r²SCAN predicts that O substituting for N (site 2 of 3) in alpha-P3N5 in C2/c (1 in 20) has a net spin magnetic moment per cell of 1 μB and a maximum spin magnetic moment on a single atom of 0.167 μB.